DFT (PBEsol) gives Ga3PAs2 in P3m1 a lattice constant a of 3.950 Å, a lattice constant c of 9.681 Å, a density of 4.950 g/cm³ and a mean distance to the nearest neighbour of 2.401 Å.